crystal  symmetry  system  method  remark  result
rhombohedral MgSn₄Se₅  R3̄m, no. 166  biaxial ε_∥ = -1%, (0001) plane  PET-OMat-S (machine-learned potential)  without LO-TO splitting  highest zone-center phonon frequency 232 cm-1
Be3Mg3S5Te  P3m1  -  r²SCAN  -  mean electron effective mass 0.60 m_e
Ir3Ru  Pm-3m  -  GGA-PBEsol  doubtful  mean Fermi velocity 6.519 10⁵ m/s
rhombohedral ScZn₂SbS₆  R3, no. 146  -  HSE  -  calculated band gap 1.36 eV
InGa2Al2P5  Cm  -  PET-OMat-S (machine-learned potential)  -  formation energy -0.46 eV/atom
orthorhombic Zr₂Ni₂Sn  Cmmm, no. 65  biaxial ε_∥ = +1.5%, (010) plane  SevenNet-l3i5 (machine-learned potential)  without LO-TO splitting  highest zone-center phonon frequency 231 cm-1
triclinic CaInGaTe₂S₂  P1, no. 1  -  r²SCAN  -  density 4.266 g/cm³; mean distance to the nearest neighbour 2.478 Å; lattice constant a 6.403 Å; lattice constant b 6.587 Å; lattice constant c 6.762 Å; mean distance from the Ca site to its 4 nearest neighbours 3.036 Å
orthorhombic Y₂Cu₂In  Immm, no. 71  -  GGA-PBEsol  -  lowest optical phonon at the zone centre (negative if imaginary) 100.0 cm⁻¹; electron-phonon coupling constant λ 0.488; electrons' mean free path at 300 K 3.950 nm
tetragonal CsZnTlF₄  I4mm, no. 107  +3% strain along the [001] axis, no transverse cell relaxation  r²SCAN  without LO-TO splitting  highest zone-center phonon frequency 395 cm-1
hexagonal SrCuAg  P6̄m2, no. 187  -  optB88-vdW  without LO-TO splitting  highest zone-center phonon frequency 176 cm-1
orthorhombic CoPd₅GeSi₂  Amm2, no. 38  -  HSE  -  density of states within about 0.2 eV of the Fermi level 0.297 states/eV per atom
tetragonal Li₅InF₈  I4̄m2, no. 119  -  r²SCAN  without LO-TO splitting  highest zone-center phonon frequency 566 cm-1
tetragonal Ba₂SrAu  P4/mmm, no. 123  -  HSE  -  bulk modulus 16 GPa
monoclinic RbAg₂AuS₂  C2/m, no. 12  (010)-plane biaxial strain: +1.6%, cell clamped out of plane  DD-RSH-CAM+SOC  -  calculated smallest direct gap 3.740 eV
monoclinic ZrWTiN₂  Cc, no. 9  -  MACE-MPA-0 (machine-learned potential)  -  lowest optical phonon at the zone centre (negative if imaginary) 48.21 cm⁻¹
Rb5NaH6  P-62m  -  DFT-LDA  -  volume 21.5 Å³/atom